{"formula": "polar orthorhombic HfO2 (space group 29) with cation-site Al at 6.25% and compensating O vacancies on 1.56% of the O sublattice", "case": "film orientation (111), -2% biaxial strain, Hf30Al2O63 simulation cell, one quasi-random structure", "xc": "r2SCAN+rVV10", "remark": "the polar phase is strongly distorted", "ECN(Al)": 4.4, "mean interatomic distance from Al to its bonded neighbors [Å]": 1.840, "ECN(Hf)": 6.5, "mean interatomic distance from Hf to its bonded neighbors [Å]": 2.114, "ECN(O)": 3.2, "mean interatomic distance from O to its bonded neighbors [Å]": 2.094}
{"formula": "the gas-phase insertion TiBr4 + SiCl2 → Ti(SiBrCl2)Br3", "xc": "transition-state theory with Eckart tunneling on PW6B95-D3(BJ)//ωB97X-D3(BJ)", "remark": "the same calculation in ωB97M-V missed its lab check on rates; part of the path wasn't followed, so the barrier may be higher; may be far slower at low pressure", "base-10 logarithm of the limiting high-pressure rate constant k_∞ in cm³ molecule⁻¹ s⁻¹ at 100 °C": -16.1, "base-10 logarithm of the limiting high-pressure rate constant k_∞ in cm³ molecule⁻¹ s⁻¹ at 200 °C": -15.7, "base-10 logarithm of the limiting high-pressure rate constant k_∞ in cm³ molecule⁻¹ s⁻¹ at 300 °C": -15.5, "base-10 logarithm of the limiting high-pressure rate constant k_∞ in cm³ molecule⁻¹ s⁻¹ at 400 °C": -15.2}
{"formula": "Cl_S defect in freestanding single-layer 2H-MoS2 at −2% biaxial strain", "xc": "HSE06 hybrid DFT", "remark": "such sites, shapes and spins missed their lab check", "total spin moment, charge state +1 [μ_B]": 0.0, "Cl–Mo bond length to the nearest neighbor (q = +1) [Å]": 2.43, "Bader partial charge on the Cl atom, cell charge +1 [e]": -0.49, "total spin moment, charge state 0 [μ_B]": 1, "Cl–Mo bond length to the nearest neighbor (q = 0) [Å]": 2.46, "Bader partial charge on the Cl atom, cell charge 0 [e]": -0.53}
{"formula": "the gas-phase dissociation NEtMe2⁺ → CH3N(CH2)CH2CH3 + H⁺", "case": "parent molecule: ethyldimethylamine", "xc": "ωB97M-V//ωB97X-D3(BJ)", "remark": "not checked against measurements", "energy of dissociation at 0 K [eV]": 9.72}
{"formula": "amorphous ternary oxide containing indium and gallium in a mole ratio of 3 to 1", "case": "O atom (bonded to 2 In and 1 Ga at 1.84 to 2.18 Å), defect-free, melt-quenched sample 3", "xc": "r2SCAN with semicore states", "remark": "such values missed their lab check; a learned potential made the glass", "¹⁷O quadrupole coupling C_Q (eQV_zz/h) [MHz]": 4.59}
{"formula": "(010) surface of fluorinated β-Ga2O3, 11.6 F atoms/nm²", "case": "reaction Ga* + 3 F* + 3 H2(g) → Ga vacancy + GaH3(g) + 3 HF(g) at a top Ga atom (originally bonded to 3 F and 2 O), 1.37 nm² slab cell", "xc": "r2SCAN+rVV10", "remark": "this method missed its lab check on which materials etch; the surface is metastable, as it has a lower form", "ΔE_overall per atom removed [eV]": 6.92}
{"formula": "gaseous ZnMe(OSiMe3)", "case": "name: methyl(trimethylsiloxo)zinc", "xc": "ωB97X-D3(BJ)", "zero-point energy [eV]": 4.120}
{"formula": "clean (010) face of orthorhombic NiSi (Pnma, shortest axis b)", "case": "Ge atom (bonded to 3 H, and to 2 Ni of the surface) of intact adsorbed GeH4, surface coverage 0.89 nm⁻²", "xc": "r2SCAN on r2SCAN+rVV10 geometries", "remark": "the thin slab distorts; the surface is metastable, as it has a lower form; partly dissociated, with a bond stretched by over 18%; at best metastable, as a reacted form is lower", "Q_Bader of Ge (ground state) [e]": 1.03, "net Bader charge of the core-ionized germanium atom, core-hole charge included [e]": 0.85, "increase in the adsorbate's Bader electron population with the core hole (an overestimate of the charge transfer)": 0.90}
{"formula": "diamond cubic Si", "sg": "Fd-3m", "case": "Sn on Si's site next to interstitial N, charge 0, spin 1/2, about Cs symmetry, nucleus: Sn with 4 Si at 2.55 to 2.64 Å, part of the defect, 3.22 Å from the atom with the most spin", "xc": "DD-PBE0 on HSE06 geometries", "remark": "sensitive to the k-mesh", "atomic spin population (Voronoi partitioning) [electrons]": 0.035}
{"formula": "W(110) (clean surface)", "case": "reaction Hacac → C5H7O2* + H* (by C-H scission; Hacac = acetylacetone (enol)), 1.13 nm² supercell, gas pressure 10 Pa", "xc": "transition-state theory on rev-vdW-DF2//r2SCAN+rVV10", "remark": "this method missed its lab check on sticking probabilities", "Arrhenius E_a of the reaction from the adsorbed state at 250 °C [eV]": 0.09, "log10[k(250 °C)/s⁻¹] for the adsorbed precursor state reacting": 12.3, "log10(k_−1/s⁻¹) for the reverse step at 250 °C": 5.7, "log10 of the reaction probability per impingement at T = 250 °C": 0.0}
{"formula": "gas-phase DI process e⁻ + CF3OO → 2e⁻ + CF3⁺ + O2", "case": "parent molecule: trifluoromethylperoxyl radical", "xc": "CCSD(T)//ωB97X-D3(BJ)", "remark": "not checked against measurements", "reaction threshold energy from thermochemistry at 0 K [eV]": 10.71}
{"formula": "(0001)-oriented β-Si3N4 covered by NH2 and NH species at respective areal densities of 6.0 and 6.0 per nm²", "case": "etch step (*N)2(*NH)GeF + H2O(g) → (*N)2GeF(OH)···*NH2 (H2O adding across the Ge-N back bond (to *NH); Ge in place of the reacting Si atom), A_cell = 1.50 nm²", "xc": "r2SCAN+rVV10", "change in surface-normal dipole per cell with products adsorbed vs. the pre-reaction surface (outward positive) [e Å]": 0.03}
{"formula": "C4H6O6 (solvent: water)", "case": "singlet, protonated at alcohol O ×2 and carboxyl O ×2; ligand, in any protonation state: L-tartrate", "xc": "ωB97M-V/SMD//B3LYP-D4 with no outer waters", "highest occupied molecular orbital (HOMO) energy [eV]": -10.452, "energy of the lowest unoccupied molecular orbital (which may be diffuse) [eV]": 0.773, "continuum solvation energy [kJ mol⁻¹]": -78.4, "electric dipole moment [D]": 5.71}
{"formula": "gaseous CoI2", "case": "10 Pa in 100 Pa of N2", "xc": "unimolecular rate theory on ωB97M(2)//PBE0-D3(BJ)", "remark": "the same calculation in ωB97M-V missed its lab check on main-group rates; spin-orbit coupling is treated only roughly", "upper-limit log10 k_tot (k_tot in s⁻¹), single-step unimolecular dissociation, all channels, 100 °C": -27.1, "upper-limit log10 k_tot (k_tot in s⁻¹), single-step unimolecular dissociation, all channels, 200 °C": -19.2, "upper-limit log10 k_tot (k_tot in s⁻¹), single-step unimolecular dissociation, all channels, 300 °C": -14.1, "upper-limit log10 k_tot (k_tot in s⁻¹), single-step unimolecular dissociation, all channels, 400 °C": -10.5}
{"formula": "SiN:H (amorphous, H content 20 at.%, model Si44N62H26)", "case": "reaction Si-H + HF → Si-F + H2 of one molecule with one Si-H bond, for one typical Si–H bond of length 1.49 Å, with Si bound to 1 H and 3 N and the departing H bound to 1 Si", "xc": "rev-vdW-DF2 on r2SCAN+rVV10 geometries", "remark": "not checked against measurements; the glass is a bond-switching model", "encounter complex energy relative to the infinitely separated molecule and glass [eV]": -0.50}
{"formula": "t-Hf0.5Zr0.5O2:Sm (P42/nmc) with 12.5% Sm on the cation sublattice and 3.12% charge-compensating V_O on the O sublattice", "case": "σ = 0, single SQS configuration, Hf14Zr14Sm4O62", "xc": "r2SCAN+rVV10", "remark": "the tetragonal cell is distorted, and is tetragonal only on average; nearer to cubic than to tetragonal", "volume per cation [Å³]": 34.00}
{"formula": "a-InGaZnO (In:Ga:Zn = 1:4:1)", "case": "O atom (bonded to 2 In and 2 Ga; 2.35 Å from the defect) at interstitial H (charge -1; as a hydroxyl; nearest metals Ga at 2.4 Å, Ga at 2.4 Å, Ga at 2.5 Å, In at 2.7 Å and In at 2.9 Å)", "xc": "r2SCAN meta-GGA", "remark": "such values missed their lab check; a learned potential made the glass; metals trap two of the electrons, and in HSE06 such forms are almost never as stable as charge +1; includes a lasting rearrangement of the glass", "¹⁷O quadrupole coupling C_Q (eQV_zz/h) [MHz]": 1.79, "quadrupolar asymmetry": 0.31}
{"formula": "m-HfO2", "case": "complex formed by substitutional F on the O site and a N interstitial, charge 0, at a 3-fold site of O, C1 symmetry, atom: the defect's N, with 1 O and 3 Hf as neighbours", "xc": "r2SCAN meta-GGA", "highest local vibrational mode (LVM) frequency with only this atom allowed to move [1/cm]": 779, "middle principal Einstein frequency of the atom with the rest of the lattice held fixed [1/cm]": 610, "lowest vibrational wavenumber from the single-atom partial Hessian (all other atoms frozen) [1/cm]": 467}
{"formula": "an O vacancy with added N near the interface of amorphous SiO2 on amorphous InGaZnO4", "case": "3.3 Å into the amorphous InGaZnO4 from interface 1", "xc": "HSE06 hybrid DFT", "remark": "one site in one model; the glass itself may hold the carrier; the passivant doesn't stay bonded at the defect; includes a wider rearrangement of the stack; an unsure charge correction; its depth differs with its charge; this method missed its lab check", "(+4/+1) charge transition level above the a-InGaZnO4 VBM [eV]": 2.09}
{"formula": "Mo(110), with half a layer of O in threefold hollows (2×1)", "case": "reaction aniline → NHPh* + H* (by N-H scission, with the H going to the surface's O), 1.12 nm² cell, gas at 10 Pa", "xc": "transition-state theory on optB88-vdW//r2SCAN+rVV10", "remark": "r2SCAN+rVV10 missed its lab check on sticking probabilities; the product can fall back, so it assumes a further step that takes 1 s; with estimated vibrations", "log10(net TOF / s⁻¹) at 150 °C, without competing reactions": -5.4, "log10(net TOF / s⁻¹) at 250 °C, without competing reactions": -6.2, "log10(net TOF / s⁻¹) at 350 °C, without competing reactions": -7.5, "log10(net TOF / s⁻¹) at 450 °C, without competing reactions": -8.5}
{"formula": "gas-phase dissociation Zr(OtBu)3 → Zr(OtBu)2 + OtBu", "xc": "PBE0-D3(BJ)//ωB97X-D3(BJ)", "remark": "not checked against measurements", "0 K bond dissociation energy [eV]": 5.17}
{"formula": "reaction CuO(hfac)* → Cu(hfac)* + O* on Cu(111)", "case": "hfac: hexafluoroacetylacetonate", "xc": "harmonic transition-state theory on r2SCAN+rVV10//rev-vdW-DF2", "remark": "the same calculation in rev-vdW-DF2 missed its lab check on barriers", "log10 k_f(200 °C) in s⁻¹": 7.2, "log10 k_f(300 °C) in s⁻¹": 8.1, "log10 k_f(400 °C) in s⁻¹": 8.7, "log10(k_rev/s⁻¹) at 300 °C, per site at unit coverages": 9.7}
{"formula": "dissociation of an isolated LaH3 molecule into LaH2 and H⁻ upon capture of a free electron", "xc": "CCSD(T)//ωB97X-D3(BJ)", "remark": "not checked against measurements", "reaction threshold energy from thermochemistry at 0 K [eV]": 2.18}
{"formula": "OH-terminated amorphous SiO2 (4.1 OH nm⁻²)", "case": "reaction [C4H12NSi]* + Ru(dmbd)(CO)3 → [C4H12NSi]Ru(dmbd)(CO)2* + CO (Ru(dmbd)(CO)3 = tricarbonyl(2,3-dimethylbutadiene)ruthenium) at a full inhibitor layer of bis(dimethylamino)dimethylsilane (bound by SiMe2(NMe2)2 + H* → SiC4H12N* + C2H7N; 2.1 per nm²), less one molecule per cell,, 1.45 nm² supercell, gas pressure 10 Pa", "xc": "transition-state theory on rev-vdW-DF2//r2SCAN+rVV10", "remark": "not checked against measurements; a higher saddle may lie on the way; an unconfirmed saddle; one patch of a glass that a learned potential made; the reference layer relaxed to a lower form; the slab has a lower form; with estimated vibrations", "log10(net TOF / s⁻¹) at 150 °C, without competing reactions": -20.4, "log10(net TOF / s⁻¹) at 250 °C, without competing reactions": -17.2, "log10(net TOF / s⁻¹) at 350 °C, without competing reactions": -14.9}
{"formula": "O on N's site in a stack of amorphous Ta2O5 between TiN(001) electrodes", "case": "in the electrode's outer plane at interface 1, at a site bonded to 1 Ta + 5 Ti, 8.6×10¹³ per cm²", "xc": "DFT (PBEsol)", "remark": "one site in one model", "oxygen Bader charge [e]": -1.38}
{"formula": "the reaction Ni(CH2CHCH2)2* + H* → Ni(CH2CHCH2)* + CH3CHCH2* on Al/Ni-terminated NiAl(110)", "xc": "rev-vdW-DF2", "remark": "this method puts whole depositions too far uphill", "surface reaction energy ΔE, each adsorbate in its own cell [eV]": -0.62}
{"formula": "CH3C(O)2CHC(CH3)O* + O* → CH3C(O)2CHC(CH2)O* + OH* step on the (10-15) surface of Ru", "xc": "optB88-vdW//rev-vdW-DF2", "remark": "the same calculation in rev-vdW-DF2 missed its lab check", "reaction barrier referenced to the separately adsorbed reactants [eV]": 1.26}
{"formula": "gas-phase dissociation AsH2(NMe2)⁺ → AsH2 + NMe2⁺", "xc": "ωB97M-V//ωB97X-D3(BJ)", "remark": "not checked against measurements; a ground state's spin is unsure; the ion is taken intact, though it has a lower isomer", "energy of dissociation at 0 K [eV]": 3.32}
{"formula": "transition state of the gas-phase ligand exchange Rh(acac)3 + BH3 → RhH(acac)2 + BH2OC(CH3)(CHC(CH3)(O))", "case": "singlet path, step 1 of 2; acac: acetylacetonate", "xc": "ωB97X-D3(BJ)", "imaginary frequency magnitude [1/cm]": 278, "q_Hirshfeld (first reactant fragment) [e]": 0.38}
{"formula": "[NbO2(OH)3]²⁻ dianion in the aqueous phase", "case": "distorted trigonal bipyramidal, singlet", "xc": "ωB97M-V/SMD//B3LYP-D4 with no outer waters", "IAO net charge q(Nb) [e]": 1.75, "mean q_IAO per OH ligand [e]": -0.61, "mean intrinsic atomic orbital (IAO) charge per oxo group [e]": -0.96, "max q_IAO(H) [e]": 0.375}
{"formula": "LaCl3(10-10) surface", "case": "reaction La(py)2* + 3 Cl* → La vacancy + LaCl3(py)2(g) (py = pyridine) at a top La atom (originally bonded to 8 Cl), 1.96 nm² slab cell", "xc": "RPBE//r2SCAN+rVV10", "remark": "not checked against measurements; a state may be metastable", "energy cost of releasing the etch product from the surface into the gas phase [eV]": 0.70}
{"formula": "CH4 adsorbed on bare hexagonal La2O3(0001)", "case": "coverage 0.83 per nm², intact", "xc": "rev-vdW-DF2//r2SCAN+rVV10", "E_ad (negative values indicate attraction to the surface) [eV]": -0.16}